Computed values

MACE-MPA-0 (machine-learned potential) gives a neutral missing Hf atom (next to 3 C and 3 N) in CrHf2CN2 (P3m1) (24 atoms per supercell, pure elements as reference) a formation energy of 3.78 eV.

PET-MAD-S 1.6 (machine-learned potential) predicts that NbV5Sn2 (P-4m2) has a formation energy of -0.10 eV per atom.

PBEsol predicts that a two-dimensional (2D) nanosheet of ordered AlTe0.5Se0.5 (remark: doubtful) has an ionization potential of 5.20 eV.

PET-OMat-S (machine-learned potential) gives CsTlP2S6 (Imm2) (remark: doubtful: it relaxed to a cell whose proportions differ from the given one's by over 8%; without LO-TO splitting) a highest zone-center phonon frequency of 628 cm⁻¹.

LDA gives the (10-10) surface of Zr2VN3 (P-3m1) (10.9 Å film) (remark: doubtful: it includes the strain energy of another functional's geometry) a surface energy of 2.75 J/m².

r2SCAN gives a Pd dopant on a Pt site in TaFePtNi (P4mm) (with 25% palladium) a density of states within about 0.4 eV of the Fermi level of 0.849 states/eV per atom, a spin polarisation near the Fermi level of -41.38 %, a net spin moment of the cell of 15.83 μB and a largest spin moment on one atom of 3.220 μB.

PW91 gives the (10-11) face of AgAl (R-3m) (thickness t = 5.1 Å) a work function of 4.12 eV.

PBE gives a Pb dopant on a Sc site in a sheet of GeSc2Te4 (1 out of 8) (remark: doubtful: it includes the strain energy of another functional's geometry) a substitution energy of 2.70 eV.

PET-OMat-S+D3(BJ) (machine-learned potential) gives a two-dimensional (2D) nanosheet of 3R-WS2 (R3m) (1 ML) a cleavage energy of 0.51 J/m².

PW91 gives ordered PbSe0.125S0.375Te0.5 (R-3m) (remark: doubtful: it includes the strain energy of another functional's geometry) an energy of mixing from Pb2SeTe and Pb2STe in the R-3m structure of 1.977 meV/atom.

PBEsol predicts that the (001) face of FeCo2 (Cmcm) (thickness t = 10.2 Å) has a surface energy of 2.41 J/m².

LDA predicts that Zr2NbWC4 (P-1) has a density of states within about 0.4 eV of the Fermi level of 0.325 states/eV per atom.

PBE predicts that ordered Ge0.5Sn0.5O2 (Cmmm) has a highest zone-centre vibration of the computed cell of 744.1 cm⁻¹.

PBEsol predicts that the (10-10) face of W2Ta (P-3m1) (thickness t = 7.9 Å) has a density of states within about 0.2 eV of the Fermi level of 0.980 states/eV per atom.

PBEsol predicts that Ga3PAsSb (P3m1) has a lattice constant a of 4.057 Å, a lattice constant c of 9.966 Å, a density of 5.105 g/cm³, a mean distance to the nearest neighbour of 2.434 Å and a shortest distance between two atoms of 2.363 Å.

PBEsol predicts that the (100) surface of TiSi (Cmmm) (9.1 Å film) has a mean distance to the nearest neighbour of 2.620 Å, a distance between the film's outermost nuclei of 7.324 Å and a shortest distance between two atoms of 2.589 Å.